Calculated properties

- TlZnInI2Br4 (C2): DFT (LDA) cell volume per atom 32.0 Å3/atom
- hexagonal Y₂ScSi₆ (P6/mmm, No. 191): hybrid DFT (HSE06) cell volume per atom 18.3 Å3/atom
- monoclinic AsP₅ (Cm, No. 8): MACE-MPA-0+D3(BJ) (machine-learned potential) cell volume per atom 19.1 Å3/atom
- InGa2N3 (Imm2): DFT (r2SCAN) cell volume per atom 12.7 Å3/atom